DFT results

crystal, symmetry, method, formation energy per atom [eV atom⁻¹]
Ti₆Ga₂O, P-3m1, r2SCAN, -1.0